crystal, space group, system, method, cell volume per atom [A^3/atom]
monoclinic Zr5CN4, "C2/m, monoclinic", ε_biax = +3% in the (001) plane, DFT (PBEsol), 12.5
NbZr3O8, I4/mmm, -, DFT (r2SCAN), 10.8